{"formula": "Cd2Pb3Se2Te3", "sg": "Cm, #8", "xc": "revPBE", "remark": "doubtful: it relaxed to a cell whose proportions differ from the given one's by over 8%", "hole eff. mass (directional harmonic avg.) [m_e]": 0.776}
{"formula": "WSeTe", "case": "isolated sheet", "xc": "r²SCAN+rVV10", "hole eff. mass (directional harmonic avg.) [m_e]": 0.443}